When PdAuNi2Sn8 (I4/mmm) is calculated with PET-OMat-S (machine-learned potential), the E_form is -0.2 eV/atom.
We ran GGA-PBEsol on Ce₂O₂Se (P3̄m1, No. 164) and found that its E_form is -3.0 eV/atom.